DFT results

When ZnHfN2 (P3m1) is calculated with r2SCAN+rVV10, the theoretical band-gap energy is 2.61 eV.
When MnCo4Ga3 (R-3m) (-1.2% (0001) biaxial strain) is calculated with GGA-PBEsol, the magnetization M is 0.56 μ_B/atom.
We ran r²SCAN on gallium niobate (F-43m) (uniaxially strained by -0.75% along [110]) and found that its softest optical mode frequency at q = 0 (negative if unstable) is -25.86 cm⁻¹, its direction-averaged optical dielectric constant is 2.350 and its n∞ (orientational average) is 1.533.
We ran HSEsol on SnGe8Si3 (P3m1) and found that its theoretical direct band gap is 0.173 eV.
We ran PET-MAD-S 1.6 (machine-learned potential) on HfFeIrIn (F-43m) (-1.2% (110) biaxial strain) and found that its average volume per atom is 15.7 Å³ per atom.
We ran GW (G0W0 from r2SCAN) on magnesium metasilicate (R32) (under an applied pressure of 2 GPa) and found that its theoretical direct band gap is 8.649 eV. In experiments on MgSiO3 (enstatite, Pbca) at ambient pressure, the band gap is 8.8 eV (300 K, normal-incidence specular reflectance).
When ZrTeS4 (P2/m) is calculated with LDA, the reciprocal of the direction-averaged inverse hole effective mass is 0.197 m_0, the Voigt–Reuss–Hill shear modulus is 27.35 GPa, the E_Hill is 67.26 GPa and the polycrystalline Poisson's ratio ν (Hill average) is 0.230.
When PtNiSi4 (R-3m) is calculated with r²SCAN, the average volume per atom is 14.6 Å³ per atom.
We ran r²SCAN on VRu2Si (Fm-3m) (under an applied pressure of 10 GPa) (remark: not the ground state) and found that its softest optical mode frequency at q = 0 (negative if unstable) is 274.3 cm⁻¹.
We ran HSE on ordered ScSe0.5S0.5 (P6_3/mmc) and found that its density of states within about 0.2 eV of the Fermi energy is 0.265 states/eV per atom and its energy relative to the R3m phase is -23.31 meV/atom.
We ran PET-OMat-S (machine-learned potential) on NbRh (P4/mmm) (remark: without LO-TO splitting) and found that its top zone-centre optical mode is 207 cm⁻¹.
We ran LDA on Al3PSb2 (P3m1) and found that its enthalpy of formation is -0.21 eV per atom.
We ran GGA-PBEsol on OsRuP4 (P2/m) (lattice fixed to that of OsRuAs4) (remark: doubtful) and found that its direction-averaged optical dielectric constant is 21.17 and its n∞ (orientational average) is 4.601.
We ran GGA-PBEsol on MgB2GeN4 (I-42m) (uniaxially strained by -1.2% along [100]) and found that its static dielectric constant is 11.2.
We ran r²SCAN on ZrTiW (Imma) and found that its lattice parameter a is 5.210 Å, its lattice parameter b is 5.671 Å, its unit-cell edge length c is 7.559 Å, its calculated density is 9.604 g/cc and its mean nearest-neighbour distance is 2.804 Å.
When Sr3VPO8 (R3m) (under an applied pressure of 5 GPa) is calculated with HSE (remark: without LO-TO splitting), the top zone-centre optical mode is 1072 cm⁻¹.